DFT results

| formula | case | theory | remark | E(adsorbate in adsorbed geometry) − E(relaxed free adsorbate) [eV] |
|---|---|---|---|---|
| XeF2 on unpassivated InP(110) | coverage 0.68 per nm², intact | r2SCAN+rVV10 | at best metastable, as a reacted form is lower in r2SCAN+rVV10 | 0.08 |